First-principles data

Q: What does r²SCAN give for the (110) facet of intermetallic Mg$_{4}$La$_{5}$Al (P4/mmm, No. 123) (film 8.2 angstroms in thickness)?
A: The vacuum work function is 3.24 eV.

Q: What does MS0 give for a neutral Sn vacancy in SnGe2STe2 (P3m1) (24-atom cell)?
A: The theoretical largest E$_{g}$ near the Fermi energy is 0.782 eV and the theoretical HOMO-LUMO gap is 0.000 eV.